Calculated properties

Within rev-vdW-DF2, the reaction Mo((CH3)3CN)* → Mo(CH3C(CH2)(CH3)N)* + H* on Si-terminated Mo3Si(110) (remark: the barrier may be too low, as DFT didn't follow the whole path) is found to have a C-H distance in the transition state (breaking bond) of 1.67 Å, a magnitude of the transition state's imaginary frequency (rigid slab) of 887 cm-1, a net Bader charge on the adsorbate in the transition state of -0.71 e and a zero-point correction to the forward barrier of -0.16 eV.
Within rev-vdW-DF2, the reaction CHCHC(O)CHCCHC* + O* → CCHC(O)CHCCHC* + OH* on the Ru(0001) surface is found to have a C-H distance in the transition state (breaking bond) of 1.51 Å, a H-O distance in the transition state (forming bond) of 1.29 Å, a magnitude of the transition state's imaginary frequency (rigid slab) of 1628 cm-1, a net Bader charge on the adsorbate in the transition state of -2.31 e and a zero-point correction to the forward barrier of -0.13 eV.
Within rev-vdW-DF2, the reaction C₂H₂* + O* → CHC* + OH* on the Mo(110) surface is found to have a C-H distance in the transition state (breaking bond) of 1.52 Å, a H-O distance in the transition state (forming bond) of 1.25 Å, a magnitude of the transition state's imaginary frequency (rigid slab) of 1583 cm-1, a net Bader charge on the adsorbate in the transition state of -2.05 e and a zero-point correction to the forward barrier of -0.14 eV.
Within rev-vdW-DF2, the reaction CH2C* → CHC* + H* on Al/Ni-terminated NiAl(110) is found to have a C-H distance in the transition state (breaking bond) of 1.54 Å, a magnitude of the transition state's imaginary frequency (rigid slab) of 810 cm-1, a net Bader charge on the adsorbate in the transition state of -1.69 e and a zero-point correction to the forward barrier of -0.15 eV.
CH₃C(CH₃)OH* dissociation to CH₃C(CH₂)OH* + H* at the (111) surface of iridium was studied in rev-vdW-DF2, where its C-H distance in the transition state (breaking bond) equals 1.48 Å, its magnitude of the transition state's imaginary frequency (rigid slab) equals 736 cm-1, its net Bader charge on the adsorbate in the transition state equals 0.00 e and its zero-point correction to the forward barrier equals -0.12 eV.
the elementary step CH₂CCHCCH₂* + * → CH₂CCHCCH* + H* on RuAl(100) with Al termination was studied in rev-vdW-DF2, where its C-H distance in the transition state (breaking bond) equals 1.77 Å, its magnitude of the transition state's imaginary frequency (rigid slab) equals 776 cm-1, its net Bader charge on the adsorbate in the transition state equals -3.40 e and its zero-point correction to the forward barrier equals -0.16 eV.
the reaction Rh(cod)* → Rh(cyclo[CH2CH2CHCHCH2CHCHCH])* + H* on Rh(211) (cod: 1,5-cyclooctadiene) was studied in rev-vdW-DF2, where its C-H distance in the transition state (breaking bond) equals 1.41 Å, its magnitude of the transition state's imaginary frequency (rigid slab) equals 341 cm-1, its net Bader charge on the adsorbate in the transition state equals 0.05 e and its zero-point correction to the forward barrier equals -0.17 eV.
the reaction Co(Cp)* → Co(cyclo[CCHCHCHCH])* + H* on Si-terminated CoSi2(111) was studied in rev-vdW-DF2, where its C-H distance in the transition state (breaking bond) equals 1.62 Å, its magnitude of the transition state's imaginary frequency (rigid slab) equals 1483 cm-1, its net Bader charge on the adsorbate in the transition state equals -0.34 e and its zero-point correction to the forward barrier equals -0.19 eV.
Within rev-vdW-DF2, the surface reaction CHOH(ads) → COH(ads) + H(ads) on C49-TiSi₂(021) with Si termination (lattice parameters a < c < b) is found to have a C-H distance in the transition state (breaking bond) of 1.59 Å, a magnitude of the transition state's imaginary frequency (rigid slab) of 1011 cm-1, a net Bader charge on the adsorbate in the transition state of -1.38 e and a zero-point correction to the forward barrier of -0.17 eV.
H loss from cyclo[CH₂CH₂CH₂CH₂CH₂CH₂]* to the surface, giving cyclo[CH₂CH₂CH₂CH₂CH₂CH]* + H*, on Ni(111) was studied in rev-vdW-DF2, where its C-H distance in the transition state (breaking bond) equals 1.66 Å, its magnitude of the transition state's imaginary frequency (rigid slab) equals 829 cm-1, its net Bader charge on the adsorbate in the transition state equals -0.10 e and its zero-point correction to the forward barrier equals -0.15 eV.
Within rev-vdW-DF2, the reaction Cu(P(CH3)3)(Cp)* → Cu(cyclo[CCHCHCHCH])(P(CH3)3)* + H* on Al-terminated θ-CuAl2(001) is found to have a C-H distance in the transition state (breaking bond) of 1.54 Å, a magnitude of the transition state's imaginary frequency (rigid slab) of 1157 cm-1, a net Bader charge on the adsorbate in the transition state of -1.69 e and a zero-point correction to the forward barrier of -0.17 eV.